Simulation summary

α-Fe(111) surface, thickness t = 8.2 Å; GGA-PBEsol (remark: doubtful: it includes the strain energy of another functional's geometry); surface formation energy 3.11 J/m²; vs experimental value: Fe (α (bcc), Im-3m): mean surface energy = 2.2 J/m²
CuAl2-type Fe2B(101) surface, thickness t = 4.8 Å; GGA-PBEsol; surface formation energy 3.11 J/m²
FeB4 in Pnnm, (010) surface, 7.9 Å film; GGA-PBEsol; surface formation energy 3.90 J/m²
LaLuO3(11-20) surface in P3m1, trigonal, thickness t = 3.8 Å; revPBE (remark: doubtful: it includes the strain energy of another functional's geometry); surface formation energy 0.87 J/m²
AgTaO3(11-20) surface in R-3c, rhombohedral, thickness t = 5.5 Å; GGA-PBEsol; surface formation energy 0.76 J/m²
hexagonal GaP(10-10) surface, thickness t = 13.3 Å; r2SCAN meta-GGA; surface formation energy 0.79 J/m²; vs experimental value: GaP (zinc-blende, F-43m): surface energy = 1.9 J/m² ((110) face)
ordered Hg0.2Zn0.8Se0.6Te0.4(11-20) surface in R3m, rhombohedral, thickness t = 8.3 Å; GGA-PBEsol; surface formation energy 0.22 J/m²
HfTi2N3(110) surface in I4/mmm, tetragonal, thickness t = 6.5 Å; GGA-PBEsol; surface formation energy 1.52 J/m²
Au3CuSn4(100) surface in C2/m, monoclinic, thickness t = 11.0 Å; GGA-PBE; surface formation energy 0.77 J/m²
rock salt PbSe(001) surface in Fm-3m, cubic, thickness t = 15.2 Å; RPBE (remark: doubtful: it includes the strain energy of another functional's geometry); surface formation energy 0.09 J/m²
hcp Ni in P63/mmc, (10-10) surface, 8.5 Å film; vdW-DF-cx (remark: doubtful: it includes the strain energy of another functional's geometry); surface formation energy 2.80 J/m²; vs experimental value: Ni (Fm-3m): mean surface energy = 2.28 J/m² (solid-vapor surface)
CoNiCu in I4mm, (110) surface, 5.2 Å film; MACE-MPA-0 (machine-learned potential); surface formation energy 2.01 J/m²